BeZnSi₂As₄ (I4̄2m) / PBEsol+D3 / energy of formation: -0.17 eV/atom
Mo₂WCo₅Ni₄ (Pmm2) / SevenNet-l3i5 (machine-learned potential) / energy of formation: -0.05 eV/atom
Fe₅Ni₂ (C2/m) / LDA (remark: doubtful: it includes the strain energy of another functional's geometry) / energy of formation: 0.06 eV/atom
Ca2MgHgP4 (I-4m2) / MACE-MPA-0 (machine-learned potential) / energy of formation: -0.51 eV/atom
Ti₂FeIr (P4/mmm) / PBEsol / energy of formation: -0.67 eV/atom
La₂AlInO₆ (R3̄) / vdW-DF-cx / energy of formation: -3.19 eV/atom
V₂CrN (P6₃/mmc) / PBEsol / energy of formation: -0.57 eV/atom
ZrTiS₄ (C2/m) / r2SCAN / energy of formation: -1.51 eV/atom
Cd2MgSSe2 (P-3m1) / SCAN+rVV10 / energy of formation: -0.90 eV/atom
NbPt2SSe5 (Cm) / r2SCAN+D3(BJ) / energy of formation: -0.58 eV/atom
La2Pt4Al3Si (P-4m2) / PBEsol / energy of formation: -1.11 eV/atom
CoNi₃Se₄ (P4̄3m) / LDA / energy of formation: -0.29 eV/atom
La₃PdGa₅ (P6̄2m) / r2SCAN / energy of formation: -0.74 eV/atom
LaMg₅Ga₂ (Immm) / PET-OMAD-S (machine-learned potential) / energy of formation: -0.25 eV/atom
BaHfTa₂O₈ (P3̄m1) / r2SCAN / energy of formation: -3.30 eV/atom
MnPt₂ (Pnma) / MACE-MPA-0 (machine-learned potential) / energy of formation: -0.38 eV/atom
HfCuCd (P6̄2m) / SevenNet-0 (machine-learned potential) (remark: doubtful: it relaxed to a cell whose proportions differ from the given one's by over 8%) / energy of formation: -0.07 eV/atom
ScHfZr₂N₄ (P2/m) / RPA@r2SCAN (remark: doubtful: it includes the strain energy of another functional's geometry) / energy of formation: -1.91 eV/atom
Ta₃Co₄Ge₄ (Immm) / PET-OMat-S (machine-learned potential) / energy of formation: -0.30 eV/atom
Mg₂La₂Sb₂P (I4/mmm) / r2SCAN / energy of formation: -1.06 eV/atom
Cs₃PoF (Pm3̄m) / PET-MAD-S 1.6 (machine-learned potential) / energy of formation: -1.87 eV/atom
BaCu2Ga5 (Immm) / SevenNet-0 (machine-learned potential) / energy of formation: -0.30 eV/atom
BaMn2Ge2 (I4/mmm), spins ferromagnetic / PBEsol / energy of formation: -0.24 eV/atom
FeSnAl (I4mm) / RPA@PBEsol (remark: doubtful: it includes the strain energy of another functional's geometry) / energy of formation: 0.03 eV/atom
SnGeSi₆ (P1) / PBEsol / energy of formation: 0.06 eV/atom
Hf2Co3Ni4 (C2/m) / OFR2 (remark: doubtful: it includes the strain energy of another functional's geometry) / energy of formation: -0.40 eV/atom
BaCa₃Pd₆Cu₂ (R3m) / PBEsol / energy of formation: -0.55 eV/atom
Ga₂SiSe (Aem2) / r2SCAN-L / energy of formation: -0.27 eV/atom
PdAg2Sn4 (R-3m) / PET-OMat-S (machine-learned potential) / energy of formation: -0.10 eV/atom
Mo₃Se₂Te₄ (P6̄m2) / LDA (remark: doubtful: it includes the strain energy of another functional's geometry) / energy of formation: -0.39 eV/atom
Rb2LaSbTe3S (Pm) / PET-OMat-S+D3(BJ) (machine-learned potential) / energy of formation: -1.09 eV/atom
HfCo₂Ga (Pm3̄m) / PET-OMat-S (machine-learned potential) / energy of formation: -0.39 eV/atom